Calculated properties

- amorphous In-Ga-Zn oxide (In:Ga:Zn = 1:4:1), 48 Ga atoms, defect-free, quenched sample 4: HSE06 on r²SCAN geometries (remark: such values missed their lab check; a learned potential made the glass) average absolute nuclear quadrupole coupling constant C_Q of ⁷¹Ga across all sites 16.4 MHz, site-averaged magnitude of the ⁷¹Ga NMR quadrupolar coupling C_Q (27 sites with 4 O in the first coordination shell) 17.1 MHz, site-averaged magnitude of the ⁷¹Ga NMR quadrupolar coupling C_Q (19 sites with 5 O in the first coordination shell) 15.6 MHz
- amorphous In-Ga-Zn oxide (In:Ga:Zn = 2:1:2), 14 Ga atoms, defect-free, quenched sample 7: r²SCAN (remark: such values missed their lab check; a learned potential made the glass) average absolute nuclear quadrupole coupling constant C_Q of ⁷¹Ga across all sites 16.2 MHz, site-averaged magnitude of the ⁷¹Ga NMR quadrupolar coupling C_Q (7 sites with 4 O in the first coordination shell) 15.6 MHz, site-averaged magnitude of the ⁷¹Ga NMR quadrupolar coupling C_Q (7 sites with 5 O in the first coordination shell) 16.7 MHz